## Ag1 Cu1 Ge1 Hg1 S3 Te1 in #1
PET-OMat-S (machine-learned potential) results
transverse acoustic velocity v$_T$ in polycrystalline form: 1.820 km s⁻¹
θ$_D$ from the mean sound velocity: 210.4 K

## Cl6 Sn1 Zr1 in #148, +0.8% uniaxial deformation along [0001]
SOGGA results
average volume per atom: 27.1 Å^3/atom

## Hg3 S1 Te2 in #5
PBEsol results
bulk elastic modulus: 23 GPa

## rock-salt TiN in Fm-3m, +2% biaxial strain in the (111) plane
HSE06 results
calculated VBM–CBM gap: 0.00 eV
experiment: unstrained TiN (rock-salt (B1), Fm-3m): band gap = 0 eV (a metal, no gap)

## Ag2 Cu2 Te4 Ti1 in #121, +0.75% equibiaxial strain in (001)
HSE06 results
ε$_{zz}$ (z normal to the (001) plane): -0.749 %

## Ag2 As3 Cu1 Sr3 in #155, -1% equibiaxial strain in (10$\bar{1}$0)
r²SCAN results
remark: without LO-TO splitting
highest Γ-point phonon frequency: 221 cm⁻¹

## Mg1 Ni2 Zr1 in #225
LDA (VWN) results
N(E) within ~0.2 eV of E$_F$: 0.706 states/eV per atom
mean magnitude of the group velocity on the Fermi surface: 4.594 10⁵ m/s

## H6 K1 Na4 Rb1 in #12
r²SCAN results
E$_{form}$: -0.26 eV atom⁻¹

## Ca2SeTe in R-3m
PBEsol results
average volume per atom: 28.1 Å^3/atom

## CsLiO2Cl in Cm
HSE06 results
calculated VBM–CBM gap: 0.00 eV

## W5Au in Cmmm
PBEsol results
lowest zone-centre optic mode frequency (negative when imaginary): 20.77 cm⁻¹

## MgHg2Se3 in P63mc, on the lattice of MgCd2Se3
r²SCAN results
calculated VBM–CBM gap: 0.24 eV

## Au2 Cd1 Mg5 Pt4 in #139, at 15 gigapascals
PBEsol results
remark: doubtful
N(E) within ~0.4 eV of E$_F$: 0.225 states/eV per atom

## CsAgCaTe2 in I-4m2
BLYP results
average electronic part of the relative permittivity: 5.431
directionally averaged long-wavelength refractive index: 2.331
linear birefringence (e-ray index minus o-ray index): -0.161

## Ac1 Cl1 S1 in #216, -1% equibiaxial strain in (111)
HSE12 results
calculated VBM–CBM gap: 5.09 eV

## Ge2 Se5 Sn4 Te1 in #156, -1.5% equibiaxial strain in (11$\bar{2}$0)
SevenNet-l3i5 (machine-learned potential) results
remark: without LO-TO splitting
highest Γ-point phonon frequency: 176 cm⁻¹

## YGaH6 in R-3m, +2% biaxial strain in the (0001) plane
LAK results
N(E) within ~0.2 eV of E$_F$: 0.049 states/eV per atom

## Al1 Sc2 in #139
PBEsol results
phonon-limited in-plane resistivity ρ$_{ab}$ at 300 K: 35.81 uOhm cm
300 K lattice-scattering resistivity along c: 55.76 uOhm cm
electron-phonon coupling strength λ: 0.330
electronic mean free path ℓ at 300 K: 4.177 nm

## SrSn2Te3 in P-3m1
HSE06 results
remark: doubtful: it includes the strain energy of another functional's geometry
E$_{form}$: -0.79 eV atom⁻¹

## F6 Fe1 La1 in #225, +1.6% equibiaxial strain in (110)
PBEsol results
remark: without LO-TO splitting
highest Γ-point phonon frequency: 580 cm⁻¹

## As2 Br1 Ca4 I1 in #166, +3% [11$\bar{2}$0]/[1$\bar{1}$00] shear strain
LDA results
calculated VBM–CBM gap: 1.28 eV

## La2 Mn2 O3 Se2 in #139
PBEsol results
average volume per atom: 17.1 Å^3/atom

## In2 N4 Sc1 Y1 in #12
N12-SX results
calculated VBM–CBM gap: 2.98 eV

## Ge1 Sn1 in #12, at 2 gigapascals
LDA results
lowest zone-centre optic mode frequency (negative when imaginary): 42.86 cm⁻¹